formula; symmetry; case; functional; E(ε) − E(0) [meV atom⁻¹]; σ (uniaxial, tension positive) [GPa]
LiNi5P; P4/mmm, No. 123; uniaxial strain ε = +4.5% along [110]; PET-OMat-S (machine-learned potential); 10.30; 5.841